Computed values

MgNi4B4 (space group No. 86) | r2SCAN meta-GGA | modulus of the nickel nuclear quadrupole coupling e²Qq/h 6.13 MHz | position of the highest-frequency peak in the nickel NQR spectrum 3.08 MHz | EFG V_zz (B) 1.51 ×10²¹ V/m² | asymmetry parameter of the electric field gradient at B 0.26 | modulus of the boron nuclear quadrupole coupling e²Qq/h 1.48 MHz | position of the highest-frequency peak in the boron NQR spectrum 0.748 MHz
NbOI2Cl (space group No. 5) | r2SCAN+rVV10 | shortest Nb–O distance 1.81 angstrom | shortest Nb–Cl distance 2.54 angstrom | shortest Nb–I distance 2.66 angstrom
AuSb (space group No. 8) | r2SCAN meta-GGA | average Bader volume of Au 23.4 Å³ | average Bader volume of Sb 23.6 Å³
Rb2Ba2IrO6 (space group C2/m) | r2SCAN meta-GGA | shortest Ir–O distance 1.96 angstrom | shortest Ba–O distance 2.62 angstrom | shortest Rb–O distance 2.79 angstrom
HfRu3B (space group No. 221) | r2SCAN meta-GGA | formation energy -0.52 eV per atom
Pb2As2O5 (space group No. 14) | r2SCAN shifted to the HSE06 gap | n_∞ 2.12 | optical dielectric constant 4.47 | real refractive index (589 nm) 2.19 | Δn (long-wavelength limit) 0.056 | birefringence (λ = 589 nm) 0.065 | Abbe number 20; vs experimental value: size of the birefringence = 0.11 (paulmooreite, single crystal, at 589 nm)
AcI2Br (space group Cmcm) | r2SCAN+rVV10 | electron effective mass parallel to the layers 1.0 m_0 | density-of-states mass of conduction electrons 0.98 m_0 | effective DOS N_c (T = 300 K) 2.4e+19 cm^-3 | ΔE to next CB 0.21 eV | hole eff. mass 0.95 m_0 | effective hole mass in the layer plane 0.69 m_0
SrMg30MnO32 (space group No. 123) | r2SCAN+U | m_h (∥ ab) 26 m_0
Sc6AlAs2 (space group P-62m) | r2SCAN meta-GGA | L* (CIELAB colour) 73 | colour parameter a* 4 | color parameter b* 11 | colour coordinate C* (CIELAB) 12
K3Ag2CoF9 (space group No. 2) | r2SCAN+U | shortest Co–F distance 1.88 angstrom | shortest Ag–F distance 2.15 angstrom | shortest K–F distance 2.68 angstrom
Mn2Ir6B (space group No. 225) | r2SCAN meta-GGA | plasma energy 3.96 eV | square root of the mean-square Fermi velocity 3.46 ×10⁵ m/s | interconnect figure of merit ρλ 12.1 ×10⁻¹⁶ Ω m²
CsLuS2 (space group No. 166) | r2SCAN+rVV10 | VBM-referenced center of mass of the occupied S 3p partial DOS -1.62 eV
HfNi4Al3 (space group No. 166) | r2SCAN meta-GGA | calculated band gap in the presence of spin-orbit coupling 0.00 eV
Ni5Zn (space group P-62m) | r2SCAN meta-GGA | EFG V_zz (Zn) 0.60 ×10²¹ V/m² | asymmetry parameter of the electric field gradient at Zn 0.00 | modulus of the zinc nuclear quadrupole coupling e²Qq/h 1.76 MHz | position of the highest-frequency peak in the zinc NQR spectrum 0.528 MHz
Mn2TaGe (space group I4/mmm) | r2SCAN meta-GGA | ħω_p (intraband, unscreened) 3.11 eV | smallest principal Drude plasma energy ħω_p 2.96 eV | energy of the lowest plasmon mode 19.38 eV | −ε_1/ε_2 at 633 nm 0.03 | solar-weighted absorptance of an optically thick sample 41 % | T_lum (film thickness 10 nm) 19 %
TlInGeSe3 (space group No. 11) | r2SCAN+rVV10 | average Bader volume of Tl 30.2 Å³ | average Bader volume of In 16.4 Å³ | average Bader volume of Ge 18.2 Å³ | average Bader volume of Se 31.7 Å³
C10H17N3O5 (space group No. 2) | r2SCAN+rVV10 | average electron effective mass 9.60 m_0
HfZrFeRu (space group No. 216) | r2SCAN meta-GGA | largest local spin moment inside an integration sphere 1.28 μ_B
C16H20AuN4NaO4S6 (space group No. 2) | HSE06 hybrid DFT | calculated band-gap energy 2.17 eV
Ag2MnPdCl6 (space group No. 146) | r2SCAN+U | m_h (∥ ab) 2.5 m_0 | hole eff. mass (c direction) 10 m_0
Mn7CrO16 (space group No. 10) | r2SCAN+U | average Bader volume of Mn 6.8 Å³ | average Bader volume of Cr 6.9 Å³ | average Bader volume of O 13.1 Å³
NaAcH2F6 (space group No. 15) | r2SCAN meta-GGA | energy above the hull (EAH) 66 meV per atom | E_coh 4.52 eV per atom | mass per unit volume 4.88 g/cm3 | ΔE_f with SOC -3.060 eV per atom
Y2RhPd (space group No. 123) | r2SCAN meta-GGA | atomic volume 20.7 Å3/atom
Ba(PF6)2 (space group P1) | r2SCAN+rVV10 | atomic volume 13.2 Å3/atom